* Ba2Sn4Bi5 [C2/m]: r2SCAN+rVV10 shortest Sn–Sn bond length 2.90 Å, distance between the nearest tin and bismuth atoms 3.11 Å, distance between the nearest barium and tin atoms 3.60 Å
* Sc2MgAg [P4/mmm]: DFT-r2SCAN distance between the nearest scandium and silver atoms 2.97 Å, distance between the nearest scandium and magnesium atoms 3.09 Å